First-principles data

monoclinic Mg4Zr2Ag3AuGa4 in #6; r²SCAN; average distance from Au to its 11 nearest neighbors 2.906 angstrom; average distance from Ag to its 11 nearest neighbors 2.906 angstrom